{"formula": "Dy3TmS6", "sg": "R-3", "xc": "r2SCAN+rVV10", "remark": "4f levels left out", "computed minimum direct energy gap [eV]": 3.04}
{"formula": "RbBiTeSe", "sg": "R3m", "xc": "HSE06 hybrid DFT", "computed minimum direct energy gap [eV]": 1.98, "computed band gap including spin-orbit coupling [eV]": 1.03, "computed Eg^dir (with SOC) [eV]": 1.13}
{"formula": "4BS (Pb5O4(SO4))", "xc": "r2SCAN meta-GGA", "computed minimum direct energy gap [eV]": 2.96, "computed band gap including spin-orbit coupling [eV]": 2.78}
{"formula": "Ca2SiSe4", "sg": "Ama2", "xc": "HSE06 hybrid DFT", "computed minimum direct energy gap [eV]": 3.23, "computed band gap including spin-orbit coupling [eV]": 3.20}
{"formula": "CsBiBe2Cl8", "sg": "R-3", "xc": "r2SCAN+rVV10", "computed minimum direct energy gap [eV]": 3.97, "computed band gap including spin-orbit coupling [eV]": 2.67}
{"formula": "RbKCuF6", "sg": "P312", "xc": "HSE06 hybrid DFT", "computed minimum direct energy gap [eV]": 2.06}
{"formula": "C18H36N8O8S2", "sg": "P-1", "xc": "r2SCAN+rVV10", "computed minimum direct energy gap [eV]": 3.61}
{"formula": "K2TiSe3", "sg": "C2/c", "xc": "HSE06 hybrid DFT", "computed minimum direct energy gap [eV]": 1.81, "computed band gap including spin-orbit coupling [eV]": 1.75}
{"formula": "VI2", "sg": "R-3m", "xc": "HSE06 hybrid DFT", "computed minimum direct energy gap [eV]": 3.74, "computed band gap including spin-orbit coupling [eV]": 3.64}
{"formula": "Na3Tl3SrI8", "sg": "R-3m", "xc": "r2SCAN+rVV10", "computed minimum direct energy gap [eV]": 3.45, "computed band gap including spin-orbit coupling [eV]": 2.72}
{"formula": "CrV2S4", "sg": "C2/m", "xc": "GW (G0W0 from HSE06)", "computed minimum direct energy gap [eV]": 1.19, "computed band gap including spin-orbit coupling [eV]": 0.99, "QP weight at the VBM": 0.72, "spectral weight of the quasiparticle peak at the CBM": 0.72}
{"formula": "Li3DyP2", "sg": "P-3m1", "xc": "HSE06 hybrid DFT", "remark": "4f levels left out", "computed minimum direct energy gap [eV]": 1.76}
{"formula": "Ce3PN5", "sg": "I4/mcm", "xc": "HSE06 hybrid DFT", "computed minimum direct energy gap [eV]": 0.23}
{"formula": "Ra2Ca2P2O", "sg": "I4/mmm", "xc": "r2SCAN+rVV10", "computed minimum direct energy gap [eV]": 0.79, "computed band gap including spin-orbit coupling [eV]": 0.71}
{"formula": "SrY2Se4", "sg": "Pnma", "xc": "HSE06 hybrid DFT", "computed minimum direct energy gap [eV]": 2.21, "computed band gap including spin-orbit coupling [eV]": 2.15}
{"formula": "RbSeO2F", "sg": "P21/m", "xc": "HSE06 hybrid DFT", "computed minimum direct energy gap [eV]": 4.97, "computed band gap including spin-orbit coupling [eV]": 4.96}
{"formula": "RbBaBiO4", "sg": "I4mm", "xc": "HSE06 hybrid DFT", "computed minimum direct energy gap [eV]": 2.86, "computed band gap including spin-orbit coupling [eV]": 2.46, "computed Eg^dir (with SOC) [eV]": 2.86}
{"formula": "Tl2AgPu3O12", "sg": "R-3m", "xc": "r2SCAN+U", "computed minimum direct energy gap [eV]": 1.05, "computed band gap including spin-orbit coupling [eV]": 0.66}
{"formula": "C20H18N4NiO6", "sg": "P-1", "xc": "HSE06 hybrid DFT", "computed minimum direct energy gap [eV]": 4.43}
{"formula": "Na2AgNiO4", "sg": "P2/m", "xc": "HSE06 hybrid DFT", "computed minimum direct energy gap [eV]": 1.92}
{"formula": "Cs3NbTeS3", "sg": "R3m", "xc": "HSE06 hybrid DFT", "computed minimum direct energy gap [eV]": 3.09, "computed band gap including spin-orbit coupling [eV]": 2.91, "computed Eg^dir (with SOC) [eV]": 2.91}
{"formula": "Ca2HgBr6", "sg": "C2/m", "xc": "HSE06 hybrid DFT", "computed minimum direct energy gap [eV]": 3.27, "computed band gap including spin-orbit coupling [eV]": 2.96, "computed Eg^dir (with SOC) [eV]": 3.17}
{"formula": "TaWO4", "sg": "Cmmm", "xc": "r2SCAN+U", "computed minimum direct energy gap [eV]": 0.87, "computed band gap including spin-orbit coupling [eV]": 0.70}
{"formula": "KNaCa2Cl6", "sg": "R3", "xc": "HSE06 hybrid DFT", "computed minimum direct energy gap [eV]": 6.88, "computed band gap including spin-orbit coupling [eV]": 6.85}